Calculated properties

With SevenNet-l3i5 (machine-learned potential), we obtain for Ba3La3LuO9 in R3, rhombohedral a volume of 19.3 Å³/atom.